Crystal & Space group & System & Method & ⟨d_NN⟩ [Å] & Shortest Sb–neighbor distance in the first coordination shell [Å] & Distance from Sb to its farthest first-shell neighbor [Å] \\
\hline
InGa3P2Sb2 & R3m & +4.5% shear strain between [11-20] and [1-100] & r2SCAN & 2.484 & 2.581 & 2.793 \\